HSE06 hybrid DFT run on beta-Ga2O3 (C2/m), Ga-site Zn, most stable geometry for each charge state (remark: the supercell may bias an open shell's anisotropy; a charge isn't stable at this strain; not checked against measurements) finished: (+1/0) charge transition level above the VBM at +2% biaxial strain in the (001) plane = 0.849 eV
HSE06 hybrid DFT run on hexagonal La2O3 (P-3m1), Si on La's site next to a vacancy of O, in its lowest form at each charge (remark: the supercell may bias an open shell's anisotropy; it may have changed its form; not checked against measurements) finished: (+3/+2) charge transition level above the VBM at +2% biaxial strain in the (001) plane = 3.658 eV
HSE06 hybrid DFT run on anatase TiO2 (I41/amd), Al on Ti's site next to N on O's site, in its lowest form at each charge (remark: an unsure charge correction; the pair may not be bound; the supercell may bias an open shell's anisotropy; a charge isn't stable at this strain; not checked against measurements) finished: (+1/-2) charge transition level above the VBM at +2% biaxial strain in the (001) plane = 2.342 eV
HSE06 hybrid DFT run on α-quartz SiO2 (P3221), interstitial Ag, in its lowest form at each charge (remark: a doubtful state; it may have changed its form; not checked against measurements) finished: (+1/-1) charge transition level above the VBM at +2% biaxial strain in the (001) plane = 5.379 eV
HSE06 hybrid DFT run on Si-I, vanadium interstitial defect, most stable geometry for each charge state (remark: the spin is unsure; a doubtful electronic state; a charge isn't stable at this strain) finished: (+1/0) charge transition level above the VBM at +2% biaxial strain in the (001) plane = 0.827 eV
HSE06 hybrid DFT run on sapphire (Al2O3), O-site F adjacent to Al-site C, most stable geometry for each charge state (remark: the supercell may bias an open shell's anisotropy; a charge isn't stable at this strain; not checked against measurements) finished: (+1/0) charge transition level above the VBM at +2% biaxial strain in the (001) plane = 4.400 eV
HSE06 hybrid DFT run on hafnon (HfSiO4), vacancy on the O sublattice adjacent to Si-site P, most stable geometry for each charge state (remark: a charge isn't stable at this strain; not checked against measurements) finished: (+1/-1) charge transition level above the VBM at +2% biaxial strain in the (001) plane = 5.713 eV
HSE06 hybrid DFT run on HfZrO4 (Pc), vacancy of O next to interstitial H, an ordered alloy, in its lowest form at each charge (remark: the supercell may bias an open shell's anisotropy; a charge isn't stable at this strain; not checked against measurements) finished: (-2/-3) charge transition level above the VBM at +2% biaxial strain in the (001) plane = 5.340 eV
HSE06 hybrid DFT run on ferroelectric orthorhombic HfO2, Hf-site Si adjacent to O-site N, most stable geometry for each charge state (remark: its two charges lie on unlike sites or axes; a charge isn't stable at this strain; not checked against measurements) finished: (+1/-1) charge transition level above the VBM at +2% biaxial strain in the (001) plane = 2.215 eV
HSE06 hybrid DFT run on β-Si3N4, O interstitial defect adjacent to N-site O, most stable geometry for each charge state (remark: its two charges lie on unlike sites or axes; it may have changed its form; not checked against measurements) finished: (-1/-3) charge transition level above the VBM at +2% biaxial strain in the (001) plane = 5.543 eV
HSE06 hybrid DFT run on 4H-SiC (P63mc), P on Si's site next to a vacancy of C, in its lowest form at each charge (remark: its two charges lie on unlike sites or axes; a charge isn't stable at this strain; not checked against measurements) finished: (+1/0) charge transition level above the VBM at +2% biaxial strain in the (001) plane = 2.007 eV
HSE06 hybrid DFT run on ZnGaInO4 (P2/m), Ga-site Mn, cations ordered, energetically most favourable configuration at each charge (remark: the supercell may bias an open shell's anisotropy; a charge isn't stable at this strain; not checked against measurements) finished: (0/-1) charge transition level above the VBM at +2% biaxial strain in the (001) plane = 2.806 eV
HSE06 hybrid DFT run on CuAu-I ordered GaInAs2, Ga-site Cu, alloy with ordered site occupancies, energetically preferred defect structure taken separately for each charge (remark: a charge isn't stable at this strain; not checked against measurements) finished: (-1/-2) charge transition level above the VBM at +2% biaxial strain in the (001) plane = 0.571 eV